Computed values

Fe6PtPdNi2 in P4mm, -4.5% biaxial strain in the (001) plane by DFT-PBEsol => atomic volume 11.8 Å³/atom
HfPt2Se4Te2 in Cm, +2% biaxial strain in the (001) plane by r2SCAN+D3(BJ) => atomic volume 24.7 Å³/atom